Simulation summary

Fe2CoNi3 (space group Cmmm), (100) surface, 5.2 Å film / r2SCAN+rVV10 / calculated band gap: 0.00 eV
Li4SiGeS6 (space group #8) / PET-MAD-S 1.6 (machine-learned potential) / formation energy: -1.13 eV per atom
GaAl2P3 (space group #157), (10-10) facet, t_film = 17.3 Å / SCAN+rVV10 / calculated band gap: 1.96 eV
Sr2NiGe (space group R3m), Zn substituting for Ge, 1 in 7 / PBEsol / substitution energy: 1.15 eV
Heusler ZrNi2In (space group Fm-3m), (110) surface, 4.4 Å film / MS-PBEl / work function: 3.88 eV
Sc2HfZr4Ti (space group #123), neutral He in an interstitial position, cell size N_atoms = 32 / PBEsol / density of states within about 0.4 eV of the Fermi level: 1.347 states/eV per atom
NaFeO6I (space group #149), (11-20) facet, t_film = 10.0 Å / PBEsol / ionization potential: 6.59 eV
Pd5Zn (space group #189), (10-10) facet, t_film = 12.3 Å / PBEsol / surface energy: 1.98 J/m²
Ba2Zn2O2SeTe (space group P3m1), As substituting for Se, 1 in 4 / HSE06 / substitution energy: 2.68 eV
Ca2CdBi2 (space group #36), (100) facet, t_film = 9.5 Å / r2SCAN+D3(BJ)-ATM+SOC (remark: doubtful: it includes the strain energy of another functional's geometry) / surface energy: 0.81 J/m²
AgCuGa2Te2Se2 (space group #5) / r2SCAN+D3(BJ) / formation energy: -0.40 eV per atom
BaMgBi2O5 (space group #71) / MACE-MPA-0 (machine-learned potential) / volume: 15.5 Å³ per atom
Ba2YZrO6 (space group C2/m) / OFR2 / density of states within about 0.4 eV of the Fermi level: 0.929 states/eV per atom
NaRuPb2O6 (space group P21/c), (001) surface, 16.1 Å film / LDA (remark: doubtful: it includes the strain energy of another functional's geometry) / surface energy: 1.05 J/m²
cubic perovskite BaMoO3 (space group Pm-3m), La substituting for Ba, 1 in 8 / HISS / density of states within about 0.4 eV of the Fermi level: 0.312 states/eV per atom
Ti6MoCu (space group #139), (100) facet, t_film = 10.7 Å / LDA (remark: doubtful: it includes the strain energy of another functional's geometry) / surface energy: 2.09 J/m²
Fe2NiGa (space group #139) / mBEEF / density of states within about 0.4 eV of the Fermi level: 0.748 states/eV per atom / spin polarisation near the Fermi level: -53.51 % / largest spin moment on one atom: 2.596 μB
LiRuF6 (space group #149), neutral He in an interstitial position, 24-atom supercell, referenced to the pure elements / HSE06 (remark: doubtful: it includes the strain energy of another functional's geometry) / formation energy: 0.69 eV
Ga8Te2Se5S (space group #1), As-for-Te substitution (site 2 of 2), substitution level 1/4 / HSE06+D3(BJ) / calculated gap between filled and empty levels: 0.000 eV
PdSi7O16 (space group #1), large pair separation / MGGAC / net spin moment of the cell: 3.983 μB / largest spin moment on one atom: 0.941 μB
Ta3WS6Te2 (space group #1), Se-for-S substitution (next to 2 Ta and 1 W), substitution level 1/24 / r2SCAN+D3(BJ) / density of states within about 0.4 eV of the Fermi level: 0.499 states/eV per atom
RhPd3 (space group #221), neutral C in an interstitial position, cell size N_atoms = 32 / LDA / density of states within about 0.4 eV of the Fermi level: 1.575 states/eV per atom
Sc2Zn2Sn (space group #127) / HSE06 (remark: doubtful: it includes the strain energy of another functional's geometry) / formation energy: -0.49 eV per atom
La2PTe (space group #59) / r2SCAN / formation energy: -1.89 eV per atom
CrB-type scandium monosilicide, W-for-Sc substitution, substitution level 1/14 / r2SCAN / substitution energy: 2.14 eV
Ba3Sr3BiSb2Cl3 (space group #8) / r2SCAN / mean distance from Sb to its 6 nearest neighbours: 3.323 Å / mean distance from Bi to its 6 nearest neighbours: 3.372 Å
NpOSe (space group #129), Cl-for-Se substitution, substitution level 1/8 / PBEsol (remark: doubtful) / density of states within about 0.4 eV of the Fermi level: 1.682 states/eV per atom / spin polarisation near the Fermi level: 99.38 %
Rb2ZrClBr5 (space group I4mm) / DD-r2SCANH / calculated widest gap near the Fermi level: 5.318 eV / calculated gap between filled and empty levels: 5.318 eV
HgTe (space group P3221), Ge substituting for Te, 16.7% Ge / B3LYP / calculated widest gap near the Fermi level: 0.346 eV / calculated gap between filled and empty levels: 0.346 eV [lab value: undoped HgTe (phase not stated): band gap = 0.0 eV (zero-gap material)]
Mg6MnGa2 (space group #189), (10-10) facet, t_film = 13.9 Å / HSE06 (remark: not the ground state) / density of states within about 0.2 eV of the Fermi level: 0.423 states/eV per atom / largest spin moment on one atom: 4.464 μB
SrInBF6 (space group #1) / vdW-DF (remark: doubtful) / hole mass (harmonic mean over directions): 3.048 m_e
Zr5TiN6 (space group P-3m1) / r2SCAN / density of states within about 0.4 eV of the Fermi level: 0.331 states/eV per atom